crystal & method & remark & energy of the proposed path's top relative to the gas-phase reactant [eV] \\
\hline
surface reaction SiCl$_{2}$_ads → SiCl_ads + Cl_ads on single-crystal Mo(321) & rev-vdW-DF2 & this method missed its lab check; no saddle, as the path falls straight to the products; a reactant or product has no intact minimum; further bonds break past the saddle & -3.94 \\
the reaction SiH3OH* → SiH2OH* + H* on Ru(10-11) & optB88-vdW//rev-vdW-DF2 & the same calculation in rev-vdW-DF2 missed its lab check; it probably has a faster way to split; no saddle, as the path falls straight to the products; a reactant or product has no intact minimum; further bonds break past the saddle & -2.50 \\